An O atom (bonded to 2 Si and Ti of the surface) of reacted O2 (split into 2 × O (on Si and Ti)) on bare C54-TiSi2(001) (coverage 0.64 per nm²) was studied in RPBE ΔSCF on r²SCAN+rVV10 geometries (remark: its lab check passed, but had no case like this; the thin slab distorts; the surface is metastable, as it has a lower form; other products may be lower), where its O 1s core-level binding energy relative to EF (calibrated against one experimental peak) equals 531.34 eV. Nb on C's site in 4H-SiC (space group P63mc) (4H polytype, quasi-cubic (k) C site, charge +2, 1 unpaired electron, Nb relaxed off the site, no free-carrier scattering, 1e20 defects/cm³, averaged over directions) was studied in r²SCAN + T-matrix and Boltzmann transport (remark: this method missed its lab check on dopants that give free carriers; the defect's scattering is probably a little low; leaves out scattering by the defect's spin or reorientation), where its loss of lattice thermal conductivity (LTC) at room temperature equals 69 % and its added lattice thermal resistivity Δ(1/κL) at room temperature equals 5.1 m K/kW. Within r2SCAN, an O atom (bonded to 4 In; 3.77 Å from the defect) at interstitial H (charge +1; as a hydroxyl; nearest metals In at 2.9 Å, In at 2.9 Å, In at 2.9 Å, In at 3.1 Å and In at 3.1 Å) in In2O3 with an amorphous structure (remark: such values missed their lab check; a learned potential made the glass) is found to have a NQCC C_Q for ¹⁷O of 1.09 MHz and an electric field gradient asymmetry parameter of 0.50. Within r2SCAN, the C_O–Si_Zr complex in monoclinic ZrO2 (q = -2, 4-fold coordinated O site, host O–Zr bond lengths 2.15–2.27 Å) is found to have a q_Bader(O) for one atom 2.0 Å from the defect center of -1.47 e, a q_Bader(O) for one atom 2.2 Å from the defect center of -1.49 e, a q_Bader(Zr) for one atom 2.5 Å from the defect center of 2.51 e, a q_Bader(O) for one atom 2.5 Å from the defect center of -1.48 e, a q_Bader(O) for one atom 2.7 Å from the defect center of -1.29 e and a q_Bader(Zr) for one atom 2.7 Å from the defect center of 2.54 e. the gas-phase silylation SiHCl3 + SiHCl3 → SiHCl2SiCl3 + HCl was studied in transition-state theory with Eckart tunneling on ωB97M-V//ωB97X-D3(BJ) (remark: not checked against measurements), where its log10 P_rxn (per collision, T = 100 °C, high-pressure limit) equals -43.9, its log10 P_rxn (per collision, T = 200 °C, high-pressure limit) equals -35.7, its log10 P_rxn (per collision, T = 300 °C, high-pressure limit) equals -30.3 and its log10 P_rxn (per collision, T = 400 °C, high-pressure limit) equals -26.4. the reaction of adsorbed Al(CH3)2 with adsorbed RhF6 to form adsorbed Al(CH3)2F and RhF5 on Rh(111) was studied in harmonic transition-state theory on r²SCAN+rVV10//rev-vdW-DF2 (remark: the same calculation in rev-vdW-DF2 missed its lab check on barriers; the energy of spin polarization is rev-vdW-DF2's; the saddle is only one stage's, and another may be higher; a lower minimum lies just before the saddle; DFT didn't follow the whole path; the slab's lower magnetic state isn't used), where its 200 °C forward rate constant per site at unit coverages, log10(k/s⁻¹) equals 13.0, its 300 °C forward rate constant per site at unit coverages, log10(k/s⁻¹) equals 13.1 and its 400 °C forward rate constant per site at unit coverages, log10(k/s⁻¹) equals 13.1. Within r2SCAN, an H atom (of a hydroxyl; nearest O at 1.001 and 1.63 Å; its O has Ga at 1.84 Å (which has 4 O), Zn at 2.00 Å (5 O)) at interstitial H (charge -1; as a hydroxyl; nearest metals Ga at 2.2 Å, In at 2.5 Å, Zn at 2.6 Å, Ga at 2.7 Å and Ga at 2.8 Å) in amorphous InGaZnO4 (cooled at 3 K/ps) (remark: such values missed their lab check, which had only other elements; a learned potential made the glass; it may ionize in a larger cell; metals trap two of the electrons, and in HSE06 such forms are almost never as stable as charge +1; includes a lasting rearrangement of the glass) is found to have a ²H quadrupole coupling constant C_Q of 0.186 MHz and an electric field gradient asymmetry parameter of 0.15. a single Na interstitial in bond-switching amorphous SiO2 of ordinary density (charge state 0, averaged over cells) was studied in r2SCAN (remark: the glass is a bond-switching model; charge or spin leaves the guest in some cells), where its Bader atomic charge of Na at the TS of the hop equals 0.79 e, its M_tot (migration transition state) equals 1 μ_B, its shortest interatomic distance to Na at the migration transition state equals 2.37 Å and its glass strain energy at the top of the migration barrier equals 0.20 eV. Within r²SCAN with HSE06 band edges, a Mg_i center in ordered Hf0.5Zr0.5O2 (space group P-1) (alloy with ordered site occupancies, growth conditions best suited to forming the defect, μ_Mg − μ_Mg(elemental) = -0.53 eV) (remark: a lower state may be missing; not checked against measurements) is found to have a formation energy in the +2 charge state with the Fermi level at the valence band maximum of -5.51 eV, a formation energy in the +1 charge state with the Fermi level at the valence band maximum of -0.87 eV and a defect formation energy E^f for a mid-gap Fermi level of -0.13 eV. The band of the rock of CH3 bonded to Si (mixed with the antisymmetric Si-C stretch of CH3 bonded to Si; the 3rd highest in wavenumber of 3 such; one mode per cell) at the reacting site after the step O-H* + SiMe3Cl → O-SiMe2Cl* + CH4 on amorphous SiO2 with 4.1 OH per nm² (1.5 nm² cell) was studied in rev-vdW-DF2 (remark: such values missed their lab check in r2SCAN+rVV10; one small patch, and a learned potential made the glass; the product may have lower forms), where its harmonic wavenumber equals 681 cm⁻¹. Within ωB97M-V//ωB97X-D3(BJ), the ionizing collision of an electron with a free PF2 molecule producing PF + F⁺ + 2e (remark: not checked against measurements) is found to have a 0 K thermochemical threshold energy of 22.63 eV. the reaction BHN(C(CH3)(NCH3))(CH3)* → BN(C(CH3)(NCH3))(CH3)* + H* on Co(0001) was studied in harmonic transition-state theory on rev-vdW-DF2 (remark: this method missed its lab check on barriers), where its log10(k_rev/s⁻¹) at 300 °C, per site at unit coverages equals 8.8. A C atom (bonded to H and 2 C; one of 2 alike) of gaseous bis(hexafluoroacetylacetonato)palladium (Pd(hfac)2) (isolated, in vacuum) was studied in r²SCAN ΔSCF on r²SCAN+rVV10 geometries (remark: its lab check passed, but lacked some of these elements), where its vacuum-referenced C 1s core-level binding energy calibrated against one experimental peak equals 291.29 eV, its ΔEB(C 1s) relative to C bound to 4 H in CH4(g) equals 0.45 eV, its initial-state contribution to the carbon 1s chemical shift from carbon with 4 bonded hydrogen neighbours in CH4 vapour equals 2.05 eV and its final-state contribution to the C 1s core-level shift relative to C bonded to 4 H in gas-phase CH4 equals -1.60 eV. gaseous PtBr (name: platinum monobromide) was studied in ωB97M-V//ωB97X-D3(BJ), where its energy of the optimised cation relative to the vertically ionised molecule equals -0.04 eV and its ΔE_relax (anion, neutral geometry → anion geometry) equals 0.00 eV. Within transition-state theory on rev-vdW-DF2//r²SCAN+rVV10, the reaction O-H* + HfCl4 → O-HfCl3* + HCl at a full inhibitor layer of (dimethylamino)trimethylsilane (bound by SiMe3(NMe2) + H* → SiC3H9* + C2H7N; 2.5 per nm²), less one molecule per cell, on amorphous Si2N2O with 1.7 NH2, 3.4 OH and 3.4 NH per nm² (1.18 nm² cell, gas at 10 Pa) (remark: not checked against measurements; its edge-sharing tetrahedra may be unusually reactive; no saddle was found; one patch of a glass that a learned potential made; the products lie above the transition state; the slab has a lower form; with estimated vibrations) is found to have a log10 of the reaction probability per impingement at T = 250 °C of -3.1. An Al atom (bonded to Cl, and to 3 Cu of the surface) of intact adsorbed AlCl on Cu(111) (clean surface) (at a coverage of 1.14/nm²) was studied in RPBE ΔSCF on r²SCAN+rVV10 geometries (remark: its lab check passed, but had no case like this; its calibration, in a metal, may not carry over), where its Al 2p3/2 core-level binding energy relative to EF (calibrated against one experimental peak) equals 73.30 eV. Within transition-state theory on optB88-vdW//r²SCAN+rVV10, bis(cyclopentadienyl)dimethylhafnium adsorbed on amorphous MoO3 with 4.1 OH/nm² (model of the native oxide on Mo) (1.46 nm² surface unit cell, gas-phase pressure of 10 Pa) (remark: not checked against measurements; one patch of a glass that a learned potential made) is found to have a log₁₀ of the equilibrium fractional surface coverage of the undissociated molecule at 250 °C, reactions excluded of -5.4. A top Al atom (originally bonded to 2 O and 2 F) carrying 2 CH3 (the surface has 2 F fewer) on amorphous-phase Al2O3, θ(F) = 7.2 nm⁻² (1.11 nm² surface cell) was studied in r²SCAN+rVV10 (remark: a state may be metastable; one patch of a glass that a learned potential made; the surface is metastable, as it has a lower form), where its atoms-in-molecules (AIM) Bader charge of Al equals 2.46 e, its total ligand charge by Bader partitioning equals -1.55 e, its displacement of the Al atom toward the vacuum equals 0.61 Å, its shortest Al-surface bond distance, d_min equals 1.86 Å and its number of surface bonds retained by the Al atom equals 2. Within r²SCAN+rVV10, a 4-atom Sb cluster on monolayer MoS2 (lowest heaped or upright form) is found to have a d_min(Sb-Sb) in the cluster of 2.82 Å, a shortest distance to a surface S atom of 3.77 Å, a qB(cluster) of 0.12 e, a ms of the cluster (Hirshfeld, net) of 0.0 μ_B and an adhesion energy relative to the free cluster frozen in its supported geometry (positive = bound) of 0.60 eV. Si2Cl6 adsorbed on bare TiN(100) (1.16 nm² cell) was studied in r²SCAN+rVV10 (remark: the adsorbed molecule has a nearly broken bond), where its dipole moment change per cell upon adsorption (positive end outward = positive) equals -1.29 e Å, its work-function shift on adsorption equals 1.95 eV, its zero-point energy correction to the adsorption energy equals -0.04 eV and its harmonic entropy change of adsorption, ΔS_ads(250 °C, 1 bar) equals -188 J/(mol K). Within r2SCAN, interstitial O in amorphous Ga2O3 (at a site where it rests at charge 0 as a peroxide ion, with O bonded to Ga at 1.93 Å, Ga at 1.95 Å, and O bonded to Ga at 1.93 Å) (remark: a learned potential made the glass; not checked against measurements, and a related check on crystals missed; the RPA puts such levels lower in energy; one site in one model) is found to have a transition level (0/2-) below Ec of 1.04 eV. Within transition-state theory on CCSD(T)//PBE0-D3(BJ), the gas-phase reaction SiH2(NMe2)2 + H2O → SiH2(NMe2)(OH) + HNMe2 (remark: not checked against measurements; the barrier from the reactants' complex may be much higher) is found to have a log10(k′/s⁻¹), with k′ the pseudo-first-order rate constant at 100 Pa co-reactant and 200 °C of -5.6, a log10(k′/s⁻¹), with k′ the pseudo-first-order rate constant at 100 Pa co-reactant and 300 °C of -4.3 and a log10(k′/s⁻¹), with k′ the pseudo-first-order rate constant at 100 Pa co-reactant and 400 °C of -3.3. Within rev-vdW-DF2, a single Hf-for-Ni substitution 4.0 Å under the mixed Ni–Si termination of NiSi(111) (unit cell with b < a < c) (remark: this method missed its lab check on pure metals; metastable, as a structure with a displaced host atom lies lower) is found to have a Hf-for-Ni substitutional energy E_subst (reference states: pure solid Hf, pure ferromagnetic solid Ni) of 1.91 eV. interstitial O in a heterostructure of monoclinic HfO2(001) between TiN(111) electrodes (defect in the m-HfO2 layer, 7.2 Å away from the electrode's terminating plane at interface 1, at a density of 6.3 × 10¹³ cm⁻²) was studied in LAK (remark: one site in one model; the defect moves or rebonds away from this site; includes a wider rearrangement of the stack; only one void was searched; not checked against measurements), where its E_f at the electrode's EF (O2 molecule reference) equals -4.80 eV.